First-principles data

At the HSE06 level, a (001)-oriented B1 RbCl surface (film thickness 6.5 Å) shows a computed band gap of 5.92 eV. Measurements on bulk RbCl (Fm-3m) find a band gap of 8.3 eV.

At the PET-OMat-S (machine-learned potential) level, the neutral point defect V(Sb) (next to 6 In) in InSb (indium antimonide) (Cmcm) (antimony-rich, 24 atoms/cell) shows a formation energy of 0.58 eV.

According to PBEsol, the Ru-Pt-Ni-Al compound Ru2PtNi2Al5 (P4/mmm) has a density of states within about 0.2 eV of the Fermi level of 0.457 states/eV per atom, a shear modulus (Hill average) of 89.79 GPa, a Young's modulus (Hill average) of 233.4 GPa, an elastic constant C11 of 264.5 GPa, an elastic constant C12 of 168.5 GPa and an elastic constant C13 of 141.2 GPa.

At the PBE level, ScNbSi2 (Pmn21) shows a formation energy of -0.74 eV/atom.

According to SevenNet-l3i5 (machine-learned potential), the (100) facet of Ni-Fe compound Ni3Fe (Pmmn) (film thickness 8.0 Å) has a surface energy of 2.01 J/m2.

At the LDA level, Ta2NbC3 (I4/mmm) shows a density of states within about 0.4 eV of the Fermi level of 0.306 states/eV per atom.

At the PBE level, the neutral point defect V(As) (next to 3 Al and 1 Ga) in Al2GaPAs2 (P3m1) (24-atom supercell, +1.5% in-plane biaxial strain, (0001)-oriented in the ordered crystal's frame, pure-element reservoirs) shows a formation energy of 3.73 eV.

At the SevenNet-0+D3(BJ) (machine-learned potential) level, In3GaSe4 (indium gallium selenide) (Pm) shows a lowest optical phonon at the zone centre (negative if imaginary) of 31.98 cm⁻¹.

According to HSE06@PBE, InAl2N3 (indium aluminum nitride) (P3m1) has a computed widest gap near the Fermi level of 1.655 eV and a computed gap between filled and empty levels of 1.655 eV.

At the r2SCAN level, Sb2Ge2Se5 (P-3m1) shows a hole mass (harmonic mean over directions) of 0.128 m_e.

According to rSCAN, the neutral point defect V(Al) (site 1 of 3) in Na3LiAl4O8 (sodium lithium aluminum oxide) (C2) (32-atom simulation cell) has a net spin moment of the cell of 3 μB and a largest spin moment on one atom of 0.619 μB.

At the PBEsol level, ReW2MoO12 (rhenium tungsten molybdenum oxide) (P4mm) shows a density of 6.384 g/cm³, a lattice constant a of 5.292 Å, a mean distance from W to its 5 nearest neighbours of 1.871 Å and a mean distance from Re to its 5 nearest neighbours of 1.834 Å.

At the LDA level, a sheet of Ge4H (with Br for the outermost H) (remark: doubtful) shows a work function of 5.27 eV.

At the PBE+D3(BJ) level, In3GaSe3S (P3m1) shows a lattice constant a of 3.924 Å and a lattice constant c of 16.44 Å.

At the PET-OMat-S (machine-learned potential) level, the (110) facet of Li-Cd compound Li3Cd (Fm-3m) (film thickness 13.9 Å) shows a surface energy of 0.54 J/m2.

According to PET-OMat-S (machine-learned potential), the Ag-Au-In compound Ag5AuIn2 (C222) has a shear modulus (Hill average) of 14.73 GPa, a Young's modulus (Hill average) of 41.63 GPa, a highest zone-centre vibration of the computed cell of 146.6 cm⁻¹, an energy of mixing from Au3In and Ag3In in the I4/mmm structure of -13.71 meV/atom, a Poisson's ratio (Hill average) of 0.414 and a longitudinal speed of sound in a polycrystal of 3.079 km/s.